First-principles data

Calculations on CoAuSn4 [P4/mmm] with PBEsol yield an electronic density of states near the Fermi level (within about 0.2 eV) of 0.461 states/eV per atom, a Hill-averaged shear modulus G<sub>H</sub> of 23.42 GPa, a polycrystalline Young's modulus (Hill) of 64.59 GPa, an elastic stiffness constant C<sub>11</sub> of 120.8 GPa, an elastic stiffness constant C<sub>12</sub> of 83.16 GPa and an elastic stiffness constant C<sub>13</sub> of 67.10 GPa.
Calculations on TiAgCu4 [F-43m] (+4.5% shear strain between [001] and [110]) with r2SCAN+SOC yield an electronic density of states near the Fermi level (within about 0.2 eV) of 0.652 states/eV per atom, a strain-induced change in total energy of 6.658 meV atom⁻¹ and a shear stress component of 3.525 GPa.
With LDA, we obtain for CuSn<sub>3</sub>O<sub>4</sub> [No. 25] an electronic density of states near the Fermi level (within about 0.2 eV) of 0.233 states/eV per atom.
With r²SCAN, we obtain for W<sub>3</sub>Te [No. 223] an electronic density of states near the Fermi level (within about 0.2 eV) of 0.596 states/eV per atom.
Calculations on TiZn [No. 123] with WC yield an electronic density of states near the Fermi level (within about 0.2 eV) of 1.083 states/eV per atom, a mean magnitude of the group velocity on the Fermi surface of 3.409 10⁵ m/s, a Drude plasma energy ħω_p averaged over directions of 5.352 eV, a bare in-plane plasma frequency ω<sub>p</sub>,ab of 5.849 eV, a free-carrier plasma energy in the c direction of 4.183 eV and a direction-averaged resistivity scaling figure of merit (ρ<sub>0λ</sub>) of 7.015 10⁻¹⁶ Ω m².
With HSE06, we obtain for ZrTi<sub>2</sub>Ga<sub>4</sub> [No. 139] an electronic density of states near the Fermi level (within about 0.2 eV) of 0.462 states/eV per atom.
With r²SCAN, we obtain for HfZrVN<sub>2</sub> [No. 160] an electronic density of states near the Fermi level (within about 0.2 eV) of 0.450 states/eV per atom, a Drude plasma energy ħω_p averaged over directions of 4.305 eV, a bare in-plane plasma frequency ω<sub>p</sub>,ab of 3.535 eV, a free-carrier plasma energy in the c direction of 5.533 eV, a direction-averaged resistivity scaling figure of merit (ρ<sub>0λ</sub>) of 13.28 10⁻¹⁶ Ω m² and an in-plane ρ<sub>0</sub> × λ (⊥ c) of 17.67 10⁻¹⁶ Ω m².
Calculations on BaPtZn [P63/mmc] (+2% uniaxial strain along [11-20]) with PBEsol yield an electronic density of states near the Fermi level (within about 0.2 eV) of 0.454 states/eV per atom, a strain-induced change in total energy of 1.316 meV atom⁻¹ and a uniaxial stress (tension positive) of 0.932 GPa.
Calculations on V<sub>2</sub>W<sub>3</sub>C<sub>5</sub> [No. 38] with HSE06 yield an electronic density of states near the Fermi level (within about 0.2 eV) of 0.479 states/eV per atom.
With LDA, we obtain for NiSbO<sub>2</sub> [No. 20] (uniaxial strain ∥ [100]: +3%) an electronic density of states near the Fermi level (within about 0.2 eV) of 0.269 states/eV per atom, a spin polarisation in the vicinity of the Fermi level of -89.77 % and a largest atomic spin magnetic moment of 0.867 μ_B.
Calculations on LaNiRuSn<sub>2</sub> [No. 119] with r²SCAN yield an electronic density of states near the Fermi level (within about 0.2 eV) of 0.726 states/eV per atom, a Drude plasma energy ħω_p averaged over directions of 3.619 eV, a bare in-plane plasma frequency ω<sub>p</sub>,ab of 3.093 eV, a free-carrier plasma energy in the c direction of 4.489 eV, a direction-averaged resistivity scaling figure of merit (ρ<sub>0λ</sub>) of 16.06 10⁻¹⁶ Ω m² and an in-plane ρ<sub>0</sub> × λ (⊥ c) of 19.46 10⁻¹⁶ Ω m².
Calculations on Cu<sub>3</sub>Si [No. 123] with LDA (VWN) yield an electronic density of states near the Fermi level (within about 0.2 eV) of 0.258 states/eV per atom and a mean magnitude of the group velocity on the Fermi surface of 8.723 10⁵ m/s.
With PBEsol, we obtain for TaRh2Al [P4/mmm] an electronic density of states near the Fermi level (within about 0.2 eV) of 0.495 states/eV per atom, a mean magnitude of the group velocity on the Fermi surface of 6.023 10⁵ m/s, a Hill-averaged shear modulus G<sub>H</sub> of 117.6 GPa, a polycrystalline Young's modulus (Hill) of 302.8 GPa, an elastic stiffness constant C<sub>11</sub> of 415.2 GPa and an elastic stiffness constant C<sub>12</sub> of 127.9 GPa.
With r²SCAN, we obtain for Ga<sub>2</sub>Al<sub>2</sub>PN<sub>3</sub> [No. 156] an electronic density of states near the Fermi level (within about 0.2 eV) of 0.048 states/eV per atom.
With PBEsol, we obtain for CaLa<sub>2</sub>Te<sub>3</sub> [No. 164] (shear strain of +5.4% between the [0001] and [1-100] directions) an electronic density of states near the Fermi level (within about 0.2 eV) of 0.486 states/eV per atom, a strain-induced change in total energy of 13.64 meV atom⁻¹ and a shear stress component of 2.555 GPa.
With PBEsol, we obtain for BaNi [No. 194] an electronic density of states near the Fermi level (within about 0.2 eV) of 0.775 states/eV per atom, a Hill-averaged shear modulus G<sub>H</sub> of 14.63 GPa, a polycrystalline Young's modulus (Hill) of 39.28 GPa, an elastic stiffness constant C<sub>11</sub> of 57.09 GPa, an elastic stiffness constant C<sub>12</sub> of 33.88 GPa and an elastic stiffness constant C<sub>13</sub> of 24.25 GPa.
Calculations on Au3InSb2 [I4/mmm] (+5.4% shear strain between [100] and [001]) with vdW-DF3-opt2 yield an electronic density of states near the Fermi level (within about 0.2 eV) of 0.424 states/eV per atom.
With PBEsol, we obtain for Ca2AuGa3 [Cm] an electronic density of states near the Fermi level (within about 0.2 eV) of 0.422 states/eV per atom, a Hill-averaged shear modulus G<sub>H</sub> of 37.21 GPa, a polycrystalline Young's modulus (Hill) of 93.46 GPa, a Poisson's ratio (Voigt–Reuss–Hill average) of 0.256, a longitudinal sound velocity v<sub>l</sub> (polycrystalline) of 4.168 km/s and a polycrystalline transverse sound velocity of 2.388 km/s.
Calculations on TiNi<sub>5</sub> [No. 65] with PBEsol yield an electronic density of states near the Fermi level (within about 0.2 eV) of 1.050 states/eV per atom, a Hill-averaged shear modulus G<sub>H</sub> of 94.67 GPa, a polycrystalline Young's modulus (Hill) of 248.4 GPa, a Poisson's ratio (Voigt–Reuss–Hill average) of 0.312, a longitudinal sound velocity v<sub>l</sub> (polycrystalline) of 6.341 km/s and a polycrystalline transverse sound velocity of 3.315 km/s.
With HSE12s, we obtain for CuPt [No. 123] an electronic density of states near the Fermi level (within about 0.2 eV) of 0.385 states/eV per atom and a mean magnitude of the group velocity on the Fermi surface of 8.309 10⁵ m/s.
With LDA, we obtain for Hf<sub>3</sub>Se<sub>4</sub>Te<sub>2</sub> [No. 156] an electronic density of states near the Fermi level (within about 0.2 eV) of 0.213 states/eV per atom.
With HSEsol, we obtain for ordered Ta<sub>0.5</sub>Nb<sub>0.5</sub> [No. 227] an electronic density of states near the Fermi level (within about 0.2 eV) of 1.157 states/eV per atom and a mean magnitude of the group velocity on the Fermi surface of 6.719 10⁵ m/s.
Calculations on VW<sub>4</sub> [No. 166] with HSEsol+SOC yield an electronic density of states near the Fermi level (within about 0.2 eV) of 0.273 states/eV per atom.
Calculations on Sc<sub>3</sub>As<sub>2</sub>S [No. 164] (+3.6% biaxial strain parallel to (0001)) with HSE06 yield an electronic density of states near the Fermi level (within about 0.2 eV) of 0.269 states/eV per atom, a strain-induced change in total energy of 27.23 meV atom⁻¹ and a mean in-plane normal stress in the tension-positive convention of 5.890 GPa.
Calculations on hR24-WB<sub>3</sub> with HISS+SOC yield an electronic density of states near the Fermi level (within about 0.2 eV) of 0.059 states/eV per atom, a Hill-averaged shear modulus G<sub>H</sub> of 279.7 GPa, a polycrystalline Young's modulus (Hill) of 650.7 GPa, an elastic stiffness constant C<sub>11</sub> of 723.8 GPa, an elastic stiffness constant C<sub>12</sub> of 102.5 GPa and an elastic stiffness constant C<sub>13</sub> of 182.2 GPa.
Calculations on CaNiCN [No. 129] with SCAN yield an electronic density of states near the Fermi level (within about 0.2 eV) of 0.305 states/eV per atom.
With LDA (VWN), we obtain for YGeS [No. 129] an electronic density of states near the Fermi level (within about 0.2 eV) of 0.338 states/eV per atom.
Calculations on ordered Sn<sub>0.5</sub>Ge<sub>0.5</sub> [No. 53] (+2% uniaxial deformation along [010], cell otherwise fixed) with r²SCAN yield an electronic density of states near the Fermi level (within about 0.2 eV) of 0.075 states/eV per atom, a strain-induced change in total energy of 3.535 meV atom⁻¹ and a uniaxial stress (tension positive) of 1.907 GPa.
With HSE06, we obtain for BaPtSb<sub>2</sub> [No. 10] an electronic density of states near the Fermi level (within about 0.2 eV) of 0.113 states/eV per atom, a Hill-averaged shear modulus G<sub>H</sub> of 25.01 GPa, a polycrystalline Young's modulus (Hill) of 63.85 GPa, a Poisson's ratio (Voigt–Reuss–Hill average) of 0.277, a longitudinal sound velocity v<sub>l</sub> (polycrystalline) of 3.158 km/s and a polycrystalline transverse sound velocity of 1.755 km/s.
With LDA, we obtain for SrMgHfPt<sub>2</sub> [No. 119] an electronic density of states near the Fermi level (within about 0.2 eV) of 0.630 states/eV per atom.
With PBEsol, we obtain for Ta<sub>2</sub>Se<sub>3</sub> [No. 11] (-1% biaxial strain parallel to (010)) an electronic density of states near the Fermi level (within about 0.2 eV) of 0.378 states/eV per atom, a strain-induced change in total energy of 2.406 meV atom⁻¹ and a mean in-plane normal stress in the tension-positive convention of -2.081 GPa.
With r²SCAN, we obtain for TiMoPtAl [No. 47] an electronic density of states near the Fermi level (within about 0.2 eV) of 0.806 states/eV per atom, a mean magnitude of the group velocity on the Fermi surface of 3.291 10⁵ m/s, a Drude plasma energy ħω_p averaged over directions of 4.686 eV and a direction-averaged resistivity scaling figure of merit (ρ<sub>0λ</sub>) of 9.294 10⁻¹⁶ Ω m².